Calculated properties

r2SCAN gives an O atom (neighbours Ga at 1.82 Å (which has 3 O), Zn at 1.92 Å (4 O), In at 2.14 Å (6 O); 2.72 Å from the defect) at an O vacancy (charge +1; the missing O was bonded to 1 Ga and 3 Zn; nearest metals Ga at 1.6 Å, Zn at 2.0 Å, Zn at 2.1 Å, Zn at 2.3 Å and Zn at 3.3 Å) in amorphous In-Ga-Zn-O (In:Ga:Zn = 1:1:2) (remark: a learned potential made the glass; this form is never the stable one in HSE06) an integrated s spin density within the atom's PAW sphere of 0.005 electrons and an atomic p spin population (PAW sphere) of 0.059 electrons.

r2SCAN gives an O atom (neighbours In at 2.11 Å (which has 5 O), In at 2.11 Å (6 O), In at 2.14 Å (4 O); 2.98 Å from the defect) at an O vacancy (charge +1; the missing O was bonded to 3 In; nearest metals In at 1.9 Å, In at 2.2 Å, In at 2.3 Å, Ga at 3.0 Å and Zn at 3.1 Å) in amorphous In-Ga-Zn-O (In:Ga:Zn = 4:2:3) (remark: a learned potential made the glass; it may ionize in a larger cell; this form is never the stable one in HSE06) an integrated s spin density within the atom's PAW sphere of 0.006 electrons and an atomic p spin population (PAW sphere) of 0.049 electrons.

HSE06 on r2SCAN geometries gives an O atom (neighbours Ga at 1.94 Å (which has 3 O), Zn at 2.00 Å (4 O), Zn at 2.01 Å (4 O), In at 2.25 Å (6 O); 2.6 Å from the defect) at an O vacancy (charge +1; the missing O was bonded to 1 Ga and 3 Zn; nearest metals Ga at 1.7 Å, Zn at 2.1 Å, Zn at 2.4 Å, Zn at 2.7 Å and Zn at 3.3 Å) in amorphous In-Ga-Zn oxide (In:Ga:Zn = 1:3:6) (remark: a learned potential made the glass; this form is never the stable one in HSE06) an integrated s spin density within the atom's PAW sphere of 0.014 electrons and an atomic p spin population (PAW sphere) of 0.067 electrons.

r2SCAN gives an H atom (neighbours Ga at 1.65 Å (which has 3 O), In at 1.88 Å (4 O); nearest O at 2.72 and 2.77 Å) at an O vacancy holding two H (charge +1; as two H on metals; the missing O was bonded to 2 In and 1 Ga; nearest metals Ga at 1.7 Å, In at 2.1 Å, Zn at 3.1 Å, In at 3.3 Å and Zn at 3.3 Å) in amorphous In-Ga-Zn oxide (In:Ga:Zn = 5:1:6) (remark: a learned potential made the glass; the structure isn't a minimum in HSE06; this form is never the stable one in HSE06) an integrated s spin density within the atom's PAW sphere of 0.001 electrons.

r2SCAN predicts that an In atom (neighbours O at 2.03, 2.11, 2.15, 2.20 and 2.31 Å; H at 2.35 Å; nearest metal Zn at 2.85 Å; 2.35 Å from the defect) at interstitial H (charge 0; as H on metal; nearest metals Zn at 1.8 Å, Zn at 2.0 Å, In at 2.3 Å, In at 3.0 Å and Zn at 3.1 Å) in a-In-Zn-O (cation ratio In:Zn = 1:3) (remark: a learned potential made the glass; the structure isn't a minimum in HSE06; this form is never the stable one in HSE06) has an integrated s spin density within the atom's PAW sphere of -0.003 electrons, an atomic p spin population (PAW sphere) of -0.004 electrons and a d spin density integrated over the atom's PAW sphere of 0.004 electrons.

r2SCAN predicts that an H atom (neighbours Zn at 1.68 Å (which has 3 O), Zn at 1.74 Å (4 O); nearest O at 2.38 and 2.44 Å) with the most spin in its sphere at an O vacancy holding two H (charge +1; as two H on metals; the missing O was bonded to 2 In and 2 Zn; nearest metals In at 2.0 Å, In at 2.2 Å, Zn at 2.2 Å, Zn at 2.3 Å and Ga at 3.4 Å) in InGaZnO4 (amorphous, low density, 5.24 g/cm³) (remark: a learned potential made the glass; this form is never the stable one in HSE06) has an integrated s spin density within the atom's PAW sphere of 0.161 electrons.

LAK on r2SCAN geometries predicts that an H atom (no metal; nearest O at 2.42 and 2.93 Å; H at 0.748 Å) at an O vacancy holding two H (charge +1; as H2; the missing O was bonded to 1 In, 1 Ga and 1 Zn; nearest metals Ga at 2.0 Å, Zn at 2.0 Å, In at 2.9 Å, Ga at 3.1 Å and Ga at 3.2 Å) in amorphous In-Ga-Zn-O (In:Ga:Zn = 1:2:1) (remark: a learned potential made the glass; this form is never the stable one in HSE06) has an integrated s spin density within the atom's PAW sphere of 0.001 electrons.

r2SCAN gives an In atom (neighbours O at 2.09, 2.14 and 2.15 Å; nearest metal Ga at 2.95 Å; 1.79 Å from the defect) with the most spin in its sphere at an O vacancy holding one H (charge 0; as H on metal; the missing O was bonded to 2 In and 1 Ga; nearest metals Ga at 1.6 Å, In at 1.8 Å, In at 3.2 Å, Ga at 3.2 Å and Zn at 3.5 Å) in amorphous In-Ga-Zn-O (In:Ga:Zn = 2:1:2) (remark: a learned potential made the glass; this form is never the stable one in HSE06) an integrated s spin density within the atom's PAW sphere of 0.169 electrons, an atomic p spin population (PAW sphere) of 0.097 electrons and a d spin density integrated over the atom's PAW sphere of 0.000 electrons.

LAK on r2SCAN geometries gives an In atom (neighbours O at 2.13, 2.13, 2.14, 2.27 and 2.29 Å; nearest metal In at 2.98 Å; 2.21 Å from the defect) at an O vacancy (charge +1; the missing O was bonded to 2 In and 2 Zn; nearest metals In at 2.0 Å, Zn at 2.1 Å, In at 2.2 Å, Zn at 2.9 Å and Zn at 3.5 Å) in a-In-Zn-O (cation ratio In:Zn = 1:2) (remark: a learned potential made the glass; it may ionize in a larger cell; this form is never the stable one in HSE06) an integrated s spin density within the atom's PAW sphere of 0.031 electrons, an atomic p spin population (PAW sphere) of 0.024 electrons and a d spin density integrated over the atom's PAW sphere of 0.006 electrons.

HSE06 on r2SCAN geometries gives an O atom (neighbours Zn at 1.99 Å (which has 4 O), Zn at 2.16 Å (5 O), In at 2.21 Å (5 O), In at 2.22 Å (6 O); 2.57 Å from the defect) with the most spin in its sphere at interstitial H (charge 0; as H on metal; nearest metals Zn at 1.7 Å, Zn at 1.7 Å, Zn at 3.3 Å, Ga at 3.4 Å and In at 3.5 Å) in amorphous In-Ga-Zn oxide (In:Ga:Zn = 1:1:4) (remark: a learned potential made the glass; the structure isn't a minimum in HSE06; this form is never the stable one in HSE06) an integrated s spin density within the atom's PAW sphere of 0.005 electrons and an atomic p spin population (PAW sphere) of 0.219 electrons.

LAK on r2SCAN geometries gives a Ga atom (neighbours O at 1.84, 1.87, 1.88 and 1.88 Å; nearest metal Ga at 3.23 Å; 4.31 Å from the defect) at an O vacancy holding one H (charge 0; as H on metal; the missing O was bonded to 2 In and 2 Ga; nearest metals In at 1.7 Å, Zn at 1.8 Å, Ga at 2.2 Å, Ga at 3.2 Å and Ga at 3.6 Å) in amorphous In-Ga-Zn-O (In:Ga:Zn = 2:3:1) (remark: a learned potential made the glass; it may ionize in a larger cell; this form is never the stable one in HSE06) an integrated s spin density within the atom's PAW sphere of 0.005 electrons, an atomic p spin population (PAW sphere) of 0.004 electrons and a d spin density integrated over the atom's PAW sphere of 0.001 electrons.

r2SCAN predicts that a Ga atom (neighbours O at 1.81, 1.82 and 2.00 Å; nearest metal Ga at 2.65 Å; 2.53 Å from the defect) with the most spin in its sphere at an O vacancy holding one H (charge 0; as H on metal; the missing O was bonded to 2 Ga and 2 Zn; nearest metals Zn at 1.7 Å, Ga at 2.1 Å, Zn at 2.4 Å, Ga at 2.5 Å and Ga at 3.5 Å) in a-Ga-Zn-O (cation ratio Ga:Zn = 2:1) (remark: a learned potential made the glass; this form is never the stable one in HSE06) has an integrated s spin density within the atom's PAW sphere of 0.081 electrons, an atomic p spin population (PAW sphere) of 0.082 electrons and a d spin density integrated over the atom's PAW sphere of 0.017 electrons.

r2SCAN predicts that a Ga atom (neighbours O at 1.83 and 1.89 Å; H at 1.56 Å; nearest metal Zn at 2.54 Å; 1.56 Å from the defect) with the most spin in its sphere at an O vacancy holding one H (charge 0; as H on metal; the missing O was bonded to 1 Ga and 2 Zn; nearest metals Ga at 1.6 Å, Zn at 1.7 Å, Zn at 2.3 Å, Ga at 3.2 Å and Ga at 3.4 Å) in a-Ga-Zn-O (cation ratio Ga:Zn = 1:1) (remark: a learned potential made the glass; this form is never the stable one in HSE06) has an integrated s spin density within the atom's PAW sphere of 0.036 electrons, an atomic p spin population (PAW sphere) of 0.114 electrons and a d spin density integrated over the atom's PAW sphere of 0.013 electrons.

LAK on r2SCAN geometries predicts that a Ga atom (neighbours O at 1.83, 1.85 and 1.88 Å; nearest metal Zn at 2.68 Å; 3.48 Å from the defect) with the most spin in its sphere at an O vacancy holding one H (charge 0; as H on metal; the missing O was bonded to 2 Ga and 2 Zn; nearest metals Ga at 1.8 Å, Zn at 2.6 Å, Zn at 2.8 Å, Zn at 3.3 Å and Ga at 3.4 Å) in a-Ga-Zn-O (cation ratio Ga:Zn = 1:2) (remark: a learned potential made the glass; this form is never the stable one in HSE06) has an integrated s spin density within the atom's PAW sphere of 0.078 electrons, an atomic p spin population (PAW sphere) of 0.103 electrons and a d spin density integrated over the atom's PAW sphere of 0.011 electrons.

HSE06 on r2SCAN geometries predicts that an H atom (neighbours In at 1.86 Å (which has 5 O), In at 1.93 Å (5 O); nearest O at 2.47 and 2.51 Å) at an O vacancy holding one H (charge 0; as H on metal; the missing O was bonded to 3 In; nearest metals In at 1.6 Å, In at 2.1 Å, In at 2.4 Å, In at 3.1 Å and In at 3.8 Å) in amorphous In2O3 (a-In2O3) (remark: a learned potential made the glass; this form is never the stable one in HSE06) has an integrated s spin density within the atom's PAW sphere of 0.003 electrons.

LAK on r2SCAN geometries gives an O atom (neighbours Zn at 2.05 Å (which has 5 O), Zn at 2.08 Å (4 O), In at 2.16 Å (5 O), In at 2.16 Å (5 O); 3.47 Å from the defect) at an O vacancy (charge +1; the missing O was bonded to 2 In and 2 Zn; nearest metals In at 1.8 Å, Zn at 1.8 Å, Zn at 2.4 Å, In at 2.4 Å and Zn at 3.7 Å) in amorphous In-Ga-Zn-O (In:Ga:Zn = 2:1:3) (remark: a learned potential made the glass; it may ionize in a larger cell; this form is never the stable one in HSE06) an integrated s spin density within the atom's PAW sphere of 0.005 electrons and an atomic p spin population (PAW sphere) of 0.052 electrons.

r2SCAN gives a Ga atom (neighbours O at 1.83, 1.91, 1.97, 1.98 and 1.98 Å; nearest metal Ga at 2.72 Å; 4.62 Å from the defect) at an O vacancy (charge +1; the missing O was bonded to 3 Ga; nearest metals Ga at 1.7 Å, Ga at 2.1 Å, Ga at 2.4 Å, Ga at 2.6 Å and Ga at 3.3 Å) in amorphous Ga2O3 (a-Ga2O3) (remark: a learned potential made the glass; this form is never the stable one in HSE06) an integrated s spin density within the atom's PAW sphere of 0.002 electrons, an atomic p spin population (PAW sphere) of 0.002 electrons and a d spin density integrated over the atom's PAW sphere of 0.001 electrons.

HSE06 on r2SCAN geometries gives a Ga atom (neighbours O at 1.85, 1.88 and 1.90 Å; nearest metal Ga at 3.18 Å; 2.13 Å from the defect) with the most spin in its sphere at interstitial H (charge 0; as a hydroxyl; nearest metals Ga at 2.1 Å, Ga at 2.4 Å, In at 2.7 Å, Ga at 2.7 Å and Ga at 3.3 Å) in a-In-Ga-O (cation ratio In:Ga = 1:5) (remark: a learned potential made the glass; this form is never the stable one in HSE06) an integrated s spin density within the atom's PAW sphere of 0.153 electrons, an atomic p spin population (PAW sphere) of 0.122 electrons and a d spin density integrated over the atom's PAW sphere of 0.013 electrons.

r2SCAN gives an H atom (neighbours Ga at 2.20 Å (which has 3 O); nearest O at 2.68 and 2.76 Å; H at 0.771 Å) at an O vacancy holding two H (charge +1; as H2; the missing O was bonded to 3 Ga; nearest metals Ga at 1.9 Å, Ga at 2.4 Å, Ga at 2.8 Å, Ga at 3.0 Å and Ga at 3.2 Å) in amorphous In-Ga-Zn-O (In:Ga:Zn = 1:4:1) (remark: a learned potential made the glass; this form is never the stable one in HSE06) an integrated s spin density within the atom's PAW sphere of -0.011 electrons.

r2SCAN predicts that an In atom (neighbours O at 2.05, 2.12, 2.16, 2.19 and 2.23 Å; H at 2.02 Å; nearest metal Zn at 3.01 Å; 2.02 Å from the defect) at interstitial H (charge 0; as H on metal; nearest metals Zn at 1.8 Å, Zn at 1.9 Å, In at 2.0 Å, Zn at 2.4 Å and Ga at 3.2 Å) in amorphous In-Ga-Zn-O (In:Ga:Zn = 2:1:1) (remark: a learned potential made the glass; this form is never the stable one in HSE06) has an integrated s spin density within the atom's PAW sphere of -0.005 electrons, an atomic p spin population (PAW sphere) of 0.002 electrons and a d spin density integrated over the atom's PAW sphere of 0.016 electrons.

LAK on r2SCAN geometries gives an In atom (neighbours O at 2.12, 2.15, 2.16, 2.20, 2.25 and 2.49 Å; nearest metal Zn at 3.04 Å; 5.0 Å from the defect) at an O vacancy (charge +1; the missing O was bonded to 3 In; nearest metals In at 2.1 Å, In at 2.5 Å, In at 2.6 Å, In at 3.1 Å and In at 3.3 Å) in a-In-Zn-O (cation ratio In:Zn = 5:1) (remark: a learned potential made the glass; it may ionize in a larger cell; this form is never the stable one in HSE06) an integrated s spin density within the atom's PAW sphere of 0.003 electrons, an atomic p spin population (PAW sphere) of 0.000 electrons and a d spin density integrated over the atom's PAW sphere of 0.000 electrons.

LAK on r2SCAN geometries gives an O atom (neighbours In at 2.12 Å (which has 5 O), In at 2.13 Å (5 O), In at 2.17 Å (5 O); 2.41 Å from the defect) at an O vacancy (charge +1; the missing O was bonded to 3 In and 1 Zn; nearest metals Zn at 1.9 Å, In at 2.1 Å, In at 2.2 Å, In at 2.8 Å and Zn at 3.0 Å) in amorphous In-Ga-Zn-O (In:Ga:Zn = 5:1:3) (remark: a learned potential made the glass; it may ionize in a larger cell; this form is never the stable one in HSE06) an integrated s spin density within the atom's PAW sphere of 0.007 electrons and an atomic p spin population (PAW sphere) of 0.037 electrons.

r2SCAN gives a Zn atom (neighbours O at 1.93, 1.96, 2.05 and 2.06 Å; H at 1.87 Å; nearest metal Zn at 2.77 Å; 1.87 Å from the defect) at interstitial H (charge 0; as H on metal; nearest metals Zn at 1.6 Å, Zn at 1.9 Å, In at 2.4 Å, Zn at 3.1 Å and Zn at 3.2 Å) in amorphous In-Zn oxide (In:Zn = 1:1) (remark: a learned potential made the glass; the structure isn't a minimum in HSE06; this form is never the stable one in HSE06) an integrated s spin density within the atom's PAW sphere of -0.006 electrons, an atomic p spin population (PAW sphere) of -0.005 electrons and a d spin density integrated over the atom's PAW sphere of 0.045 electrons.

r2SCAN predicts that a Ga atom (neighbours O at 1.83 and 1.83 Å; H at 1.76 Å; nearest metal Zn at 2.81 Å; 1.76 Å from the defect) with the most spin in its sphere at an O vacancy holding one H (charge 0; as H on metal; the missing O was bonded to 2 In and 1 Ga; nearest metals Ga at 1.9 Å, In at 2.0 Å, In at 2.3 Å, Ga at 3.3 Å and Zn at 3.4 Å) in amorphous In-Ga-Zn-O (In:Ga:Zn = 3:2:1) (remark: a learned potential made the glass; it may ionize in a larger cell; this form is never the stable one in HSE06) has an integrated s spin density within the atom's PAW sphere of 0.152 electrons, an atomic p spin population (PAW sphere) of 0.116 electrons and a d spin density integrated over the atom's PAW sphere of 0.004 electrons.

LAK on r2SCAN geometries predicts that an In atom (neighbours O at 2.10, 2.12, 2.14, 2.22, 2.26 and 2.28 Å; nearest metal Ga at 2.93 Å; 4.94 Å from the defect) at an O vacancy (charge +1; the missing O was bonded to 3 In and 1 Zn; nearest metals In at 2.0 Å, In at 2.3 Å, Zn at 2.4 Å, In at 2.4 Å and Zn at 3.2 Å) in amorphous In-Ga-Zn oxide (In:Ga:Zn = 4:1:1) (remark: a learned potential made the glass; it may ionize in a larger cell; this form is never the stable one in HSE06) has an integrated s spin density within the atom's PAW sphere of 0.003 electrons, an atomic p spin population (PAW sphere) of 0.002 electrons and a d spin density integrated over the atom's PAW sphere of 0.000 electrons.

r2SCAN gives an H atom (neighbours Ga at 1.61 Å (which has 3 O), Zn at 1.85 Å (4 O); nearest O at 2.41 and 2.73 Å) at an O vacancy holding one H (charge 0; as H on metal; the missing O was bonded to 2 Ga and 1 Zn; nearest metals Ga at 1.6 Å, Ga at 1.8 Å, Zn at 2.2 Å, Ga at 2.9 Å and Ga at 3.1 Å) in a-Ga-Zn-O (cation ratio Ga:Zn = 5:1) (remark: a learned potential made the glass; it may ionize in a larger cell; this form is never the stable one in HSE06) an integrated s spin density within the atom's PAW sphere of 0.052 electrons.

HSE06 on r2SCAN geometries predicts that an In atom (neighbours O at 2.16, 2.16, 2.19, 2.22, 2.24 and 2.31 Å; nearest metal Zn at 3.06 Å; 3.88 Å from the defect) at interstitial H (charge 0; as H on metal; nearest metals Zn at 1.7 Å, Zn at 1.7 Å, In at 2.8 Å, Zn at 3.0 Å and In at 3.0 Å) in a-In-Zn-O (cation ratio In:Zn = 1:5) (remark: a learned potential made the glass; the structure isn't a minimum in HSE06; this form is never the stable one in HSE06) has an integrated s spin density within the atom's PAW sphere of -0.002 electrons, an atomic p spin population (PAW sphere) of -0.003 electrons and a d spin density integrated over the atom's PAW sphere of 0.000 electrons.

LAK on r2SCAN geometries predicts that a Ga atom (neighbours O at 1.79, 1.82 and 1.86 Å; nearest metal Ga at 2.72 Å; 1.69 Å from the defect) at an O vacancy holding one H (charge 0; as H on metal; the missing O was bonded to 3 Ga; nearest metals Ga at 1.7 Å, Ga at 2.0 Å, Ga at 2.1 Å, Ga at 3.4 Å and Ga at 3.6 Å) in amorphous In-Ga-Zn-O (In:Ga:Zn = 1:3:2) (remark: a learned potential made the glass; this form is never the stable one in HSE06) has an integrated s spin density within the atom's PAW sphere of 0.041 electrons, an atomic p spin population (PAW sphere) of 0.065 electrons and a d spin density integrated over the atom's PAW sphere of 0.014 electrons.

r2SCAN predicts that an O atom (neighbours In at 2.14 Å (which has 4 O), In at 2.16 Å (5 O), In at 2.24 Å (5 O), In at 2.43 Å (6 O); 3.0 Å from the defect) at an O vacancy (charge +1; the missing O was bonded to 3 In; nearest metals In at 1.8 Å, In at 2.3 Å, In at 3.4 Å, In at 3.6 Å and In at 3.7 Å) in a-In-Zn-O (cation ratio In:Zn = 2:1) (remark: a learned potential made the glass; it may ionize in a larger cell; this form is never the stable one in HSE06) has an integrated s spin density within the atom's PAW sphere of 0.007 electrons and an atomic p spin population (PAW sphere) of 0.060 electrons.